| Compound | Symmetry | Case | Method | Remark | Result |
|---|---|---|---|---|---|
| SiO2 on silicon(001) strained 1.5% in biaxial tension | - | Si atom (bonded to 4 O at 1.62 to 1.64 Å; 5.4 Å from the defect's centre; 4.0 Å into the amorphous SiO2 from the other interface) at interstitial H (charge +1; 4.7 Å into the amorphous SiO2 from the interface) in a stack | HSE06 ΔSCF | atoms' shifts narrowly missed their lab check; one small model of the interface; the frozen core made Si's shifts 12% too large in test molecules | core-level Si 2p binding-energy shift (relative to the same atom without the defect) 0.53 eV |
| SiO2 with an underlying Si3N4 layer | - | added Si atom (bonded to 1 H at 1.45 Å, 2 N at 1.71 Å and 1 Si at 2.29 Å; 5.8 Å into the amorphous Si3N4 from the interface) at interstitial Si (charge -2; 5.8 Å into the amorphous Si3N4 from the interface) in a stack | PBEsol ΔSCF on HSE06 geometries | atoms' shifts narrowly missed their lab check; one small model of the interface; includes a wider rearrangement of the stack; a bond of the stack has broken; the frozen core made Si's shifts 12% too large in test molecules | core-level Si 2p binding-energy shift (relative to the mean line inside the amorphous Si3N4 without the defect) -2.32 eV; initial-state part of the Si 2p shift (relative to the mean line inside the amorphous Si3N4 without the defect) -2.11 eV; final-state (screening) part of the Si 2p shift (relative to the mean line inside the amorphous Si3N4 without the defect) -0.21 eV |
| 4H-SiC | - | complex of N in an interstitial position and S replacing C, 4H polytype, charge -1, on the C site with 4 Si at 1.88 to 1.90 Å, atom: Si with 1 N at 1.76 Å, 3 C at 1.89 to 1.96 Å and 1 S at 2.27 Å, 1.8 Å from the defect | HSE06 ΔSCF on r2SCAN geometries | such values missed their lab check; the frozen core may make Si's shifts 10 to 20% too large | core-level Si 2p binding-energy shift (relative to the same site in the perfect crystal) -0.37 eV; core-level Si 2p binding-energy shift (relative to the mean over Si's sites in the perfect crystal) -0.38 eV |
| film of SiO2 on (001) Si0.75Ge0.25 fully strained to Si | - | Si atom (bonded to 3 O at 1.62 to 1.64 Å and 1 Si at 2.46 Å; 1.4 Å from the defect's centre; 3.1 Å into the amorphous SiO2 from the interface) at an O vacancy (charge 0; 1.8 Å into the amorphous SiO2 from the interface) in a stack | PBEsol ΔSCF on HSE06 geometries | atoms' shifts narrowly missed their lab check; one small model of the interface; the alloy is an ordered stand-in; the frozen core made Si's shifts 12% too large in test molecules; includes this model's interface dipole | core-level Si 2p binding-energy shift (relative to the mean line inside the Si0.75Ge0.25 without the defect) 2.63 eV; initial-state part of the Si 2p shift (relative to the mean line inside the Si0.75Ge0.25 without the defect) 1.30 eV; final-state (screening) part of the Si 2p shift (relative to the mean line inside the Si0.75Ge0.25 without the defect) 1.33 eV |
| o-Hf0.5Zr0.5O2(100) on a-SiO2 | - | Si atom (bonded to 3 O at 1.63 to 1.64 Å and 1 Si at 2.33 Å; 1.3 Å from the defect's centre; 5.2 Å into the amorphous SiO2 from the interface) at an O vacancy (charge 0; 5.8 Å into the amorphous SiO2 from the interface) in a stack | HSE06 ΔSCF | atoms' shifts narrowly missed their lab check; one small model of the interface; the alloy is an ordered stand-in; the frozen core made Si's shifts 12% too large in test molecules | core-level Si 2p binding-energy shift (relative to the mean line inside the amorphous SiO2 without the defect) -0.79 eV |
| SiO2 on 4H-SiC(11-20) | - | Si atom (bonded to 1 H at 1.46 Å, 2 O at 1.63 to 1.64 Å and 1 C at 1.88 Å; 1.7 Å from the defect's centre; 0.7 Å into the amorphous SiO2 from the interface) at an O vacancy (charge +2; 1.7 Å into the amorphous SiO2 from the interface) in a stack | r2SCAN ΔSCF on HSE06 geometries | atoms' shifts narrowly missed their lab check; one small model of the interface; a bond of the stack has broken; the frozen core made Si's shifts 12% too large in test molecules; includes this model's interface dipole | core-level Si 2p binding-energy shift (relative to the mean line inside the 4H-SiC without the defect) 2.18 eV |
| pseudomorphic Si0.5Ge0.5/Si(001) | - | Si atom (bonded to 2 Si at 2.35 to 2.48 Å and 1 Ge at 2.40 Å; 2.1 Å from the defect's centre; 6.3 Å into the Si0.5Ge0.5 from the interface) at a Ge vacancy (charge 0; 4.9 Å into the Si0.5Ge0.5 from the interface) in a stack | PBEsol ΔSCF on HSE06 geometries | atoms' shifts narrowly missed their lab check; one small model of the interface; the frozen core made Si's shifts 12% too large in test molecules | core-level Si 2p binding-energy shift (relative to the mean line inside the Si0.5Ge0.5 without the defect) -0.08 eV; initial-state part of the Si 2p shift (relative to the mean line inside the Si0.5Ge0.5 without the defect) 0.33 eV; final-state (screening) part of the Si 2p shift (relative to the mean line inside the Si0.5Ge0.5 without the defect) -0.41 eV |
| zircon-type HfSiO4 | - | complex of H in an interstitial position and Si on the Hf site, charge +1, atom: Si with 5 O at 1.69 to 1.96 Å and 1 Si at 2.53 Å, part of the defect | HSE06 ΔSCF on r2SCAN geometries | such values missed their lab check; the frozen core may make Si's shifts 10 to 20% too large | core-level Si 2p binding-energy shift (relative to the perfect crystal) 2.72 eV |
| HfO2/SiO2 on (001) Si0.75Ge0.25 coherently strained to silicon | - | Si atom (bonded to 1 H at 1.48 Å, 2 Si at 2.32 to 2.33 Å and 1 Ge at 2.38 Å; bonded to the added H; 1.6 Å into the Si0.75Ge0.25 from the Si0.75Ge0.25/SiO2 interface at the channel's upper face) at a Si vacancy with added 2 H (charge 0; 2.5 Å into the Si0.75Ge0.25 from the Si0.75Ge0.25/SiO2 interface at the channel's upper face) in a stack | HSE06 ΔSCF | atoms' shifts narrowly missed their lab check; one small model of the interface; the alloy is an ordered stand-in; the frozen core made Si's shifts 12% too large in test molecules | core-level Si 2p binding-energy shift (relative to the same atom without the defect) -0.05 eV |
| BN | F-43m | complex of Si replacing B and Be replacing B, charge 0, atom: Si with 4 N at 1.65 to 1.69 Å, part of the defect | PBEsol ΔSCF on r2SCAN geometries | such values missed their lab check; the frozen core may make Si's shifts 10 to 20% too large | core-level Si 2p binding-energy shift (relative to Si on B's site at charge +1) -0.81 eV |